DFT results

formula; symmetry; case; method; result
AlMgIrTi; F4̄3m, #216; keeping the TiIrZnAl lattice; evGW@r2SCAN; theoretical smallest direct gap 1.778 eV
CuMo; Pmma, #51; -; r2SCAN; formation energy 0.25 eV/atom